SrLu$_{2}$O$_{4}$ (Cmcm) by r2SCAN meta-GGA -> nearest-neighbour Lu–O distance 2.15 angstrom, nearest-neighbour Sr–O distance 2.43 angstrom
Mg4Sb2O9 (P-3c1) by r2SCAN meta-GGA -> nearest-neighbour Sb–O distance 1.93 angstrom, nearest-neighbour Mg–O distance 2.05 angstrom